Computed values

With TPSSh, we obtain for Mg3Zn3S2Se2Te2 (C2) (remark: doubtful: it includes the strain energy of another functional's geometry) an energy of mixing from Mg3SSeTe and Zn3SSeTe in the Imm2 structure of -15.27 meV/atom.